With RPBE, we obtain for interstitial F at the Σ5 (210)[001] symmetric tilt grain boundary in CsCl-type RuAl (one solute atom per 1.19 nm²) (remark: not checked against measurements) a segregation energy from an interstitial site in bulk RuAl (negative if bound) (most stable site) of -1.83 eV.